compound; space group; system; theory; calculated electronic band gap [eV]; experiment
WO3; P-421m, No. 113; +1% isotropic strain within the (110) plane; HSE06; 2.41; unstrained WO3 (phase not stated): band gap = 2.8 eV (indirect, approximate)
MnPtGe; P63/mmc, No. 194; -; PBEsol; 0.00; -
Al5N2P2As; I-4m2, No. 119; using the Al5N2P2Sb cell parameters; HSE06; 0.00; -
Ag4Ge2S4TeSe; Cm, No. 8; +2% isotropic strain within the (001) plane; GW (G₀W₀@r2SCAN); 1.29; -
K2O; P42/mnm, No. 136; -; DD-PBE0; 2.74; -
Ag2Zn5Al; Pbam, No. 55; +1% isotropic strain within the (010) plane; PBEsol; 0.00; -
WC-type MoN; P-6m2, No. 187; -; PBEsol+DMFT; 0.00; MoN (hexagonal, ordered, P63mc): band gap = 0 eV (a metal, no gap)
BaNiGa2; Cmcm; +2.25% shear strain between [001] and [010]; PBEsol; 0.00; -
C4Cl6; C2/m, No. 12; -; r2SCAN; 4.48; -
ZnP2; Pna21; at 10 GPa; HSE06; 2.10; ZnP2 (β) at ambient pressure: band gap = 1.6 eV (single crystal, direct, forbidden transition, E perpendicular to c, optical absorption)
Ca8Pt; Fm-3m, No. 225; using the Ca8Co cell parameters; HSE06; 0.00; -
W2RuPt; P4/mmm, No. 123; using the W2RuNi cell parameters; PBEsol; 0.00; -